According to r²SCAN+rVV10, K2NaGaSb2 (Ibam) has a centre of gravity of the occupied Sb 5s states with respect to the top of the valence band of -8.36 eV, a number of 5p electrons per antimony atom in filled states of 4.2 and a centre of gravity of the occupied Sb 5p states with respect to the top of the valence band of -1.40 eV. At the r²SCAN+rVV10 level, Br5 Cl1 Ge1 Rb2 (I4mm, tetragonal) shows a centre of gravity of the occupied Br 4p states with respect to the top of the valence band of -1.53 eV, a number of 3p electrons per chlorine atom in filled states of 5.5 and a centre of gravity of the occupied Cl 3p states with respect to the top of the valence band of -2.13 eV. According to r²SCAN+rVV10, CaYAuTe3 (Pnma) has a centre of gravity of the occupied Te 5p states with respect to the top of the valence band of -2.64 eV. According to r²SCAN+rVV10, NaCu2SbCl6 (R-3) has a centre of gravity of the occupied Cl 3p states with respect to the top of the valence band of -3.93 eV. According to r²SCAN+rVV10, BaYCuSe3 (Cmcm) has a centre of gravity of the occupied Se 4p states with respect to the top of the valence band of -2.73 eV. At the r²SCAN+rVV10 level, Cl4 I2 K2 Ti1 (I4/mmm, tetragonal) shows a centre of gravity of the occupied Cl 3p states with respect to the top of the valence band of -2.38 eV. At the r²SCAN+rVV10 level, In2 Te8 Zn5 (I-4m2, tetragonal) shows a centre of gravity of the occupied Te 5s states with respect to the top of the valence band of -11.00 eV, a number of 5p electrons per tellurium atom in filled states of 4.8 and a centre of gravity of the occupied Te 5p states with respect to the top of the valence band of -2.36 eV. According to r²SCAN+rVV10, Br1 Hg2 Rb1 S2 (P2_1/m, monoclinic) has a centre of gravity of the occupied Br 4p states with respect to the top of the valence band of -0.99 eV. At the r²SCAN+rVV10 level, Cs1 Sc1 Se3 Zn1 (Cmcm, orthorhombic) shows a centre of gravity of the occupied Se 4p states with respect to the top of the valence band of -2.08 eV. At the r²SCAN level, Al4 As4 Cd1 Se1 (R3m, rhombohedral) shows a centre of gravity of the occupied As 4p states with respect to the top of the valence band of -2.40 eV, a number of 4p electrons per selenium atom in filled states of 5.0 and a centre of gravity of the occupied Se 4p states with respect to the top of the valence band of -2.62 eV. According to r²SCAN+rVV10, BaLuAgSe2S (Cmcm) has a centre of gravity of the occupied Lu 4f states with respect to the top of the valence band of -4.73 eV, a number of 4p electrons per selenium atom in filled states of 5.0, a centre of gravity of the occupied Se 4p states with respect to the top of the valence band of -2.20 eV, a number of 3p electrons per sulfur atom in filled states of 5.0 and a centre of gravity of the occupied S 3p states with respect to the top of the valence band of -2.96 eV. According to r²SCAN+U, Cl6 Cs1 Na1 Pu1 (P-31c, trigonal) has a centre of gravity of the occupied Cl 3p states with respect to the top of the valence band of -1.23 eV. At the r²SCAN+rVV10 level, Br6 Ge1 K2 Pb1 (R3, rhombohedral) shows a centre of gravity of the occupied Ge 4s states with respect to the top of the valence band of -6.69 eV, a number of 4p electrons per germanium atom in filled states of 1.6, a number of 4p electrons per bromine atom in filled states of 5.5 and a centre of gravity of the occupied Br 4p states with respect to the top of the valence band of -2.56 eV. According to r²SCAN+rVV10, Li2 Np1 Rb2 Se4 (C2/m, monoclinic) has a centre of gravity of the occupied Se 4p states with respect to the top of the valence band of -1.46 eV. According to r²SCAN+rVV10, Br8 Cd1 In6 (R-3, rhombohedral) has a centre of gravity of the occupied Br 4p states with respect to the top of the valence band of -2.47 eV. At the r²SCAN+rVV10 level, In2GeSe (I-42d) shows a centre of gravity of the occupied Ge 4p states with respect to the top of the valence band of -1.99 eV, a number of 4p electrons per selenium atom in filled states of 4.5 and a centre of gravity of the occupied Se 4p states with respect to the top of the valence band of -3.21 eV. According to r²SCAN+rVV10, I5 In4 K1 (I4/m, tetragonal) has a centre of gravity of the occupied I 5p states with respect to the top of the valence band of -2.63 eV. At the r²SCAN+rVV10 level, Ag2 Ca2 Se6 U1 (C2/m, monoclinic) shows a centre of gravity of the occupied Se 4p states with respect to the top of the valence band of -2.29 eV. According to r²SCAN, Ge1 S4 Se4 V4 (F-43m, cubic) has a centre of gravity of the occupied Se 4p states with respect to the top of the valence band of -3.29 eV, a number of 3p electrons per sulfur atom in filled states of 4.5 and a centre of gravity of the occupied S 3p states with respect to the top of the valence band of -3.32 eV. At the r²SCAN+rVV10 level, S3 Se1 Sn1 Sr2 (Ama2, orthorhombic) shows a centre of gravity of the occupied S 3p states with respect to the top of the valence band of -1.71 eV. According to r²SCAN+rVV10, Cs1 Np1 Se1 Te1 (R3m, rhombohedral) has a centre of gravity of the occupied Te 5s states with respect to the top of the valence band of -10.78 eV, a number of 5p electrons per tellurium atom in filled states of 4.7, a centre of gravity of the occupied Te 5p states with respect to the top of the valence band of -2.25 eV, a number of 4p electrons per selenium atom in filled states of 4.8 and a centre of gravity of the occupied Se 4p states with respect to the top of the valence band of -2.79 eV. According to r²SCAN, Cu1 S5 Sr2 U1 (Cmc2_1, orthorhombic) has a centre of gravity of the occupied S 3p states with respect to the top of the valence band of -2.90 eV. According to r²SCAN+rVV10, Ge1 K1 S1 Te2 Tl1 (C2/m, monoclinic) has a centre of gravity of the occupied Ge 4s states with respect to the top of the valence band of -9.57 eV, a number of 4p electrons per germanium atom in filled states of 2.3, a number of 5s electrons per tellurium atom in filled states of 1.8, a centre of gravity of the occupied Te 5s states with respect to the top of the valence band of -10.35 eV, a number of 5p electrons per tellurium atom in filled states of 4.5 and a centre of gravity of the occupied Te 5p states with respect to the top of the valence band of -1.65 eV. At the r²SCAN+rVV10 level, S1 Te1 Tl4 (C2/c, monoclinic) shows a centre of gravity of the occupied Te 5p states with respect to the top of the valence band of -1.91 eV, a number of 3p electrons per sulfur atom in filled states of 4.6 and a centre of gravity of the occupied S 3p states with respect to the top of the valence band of -2.20 eV.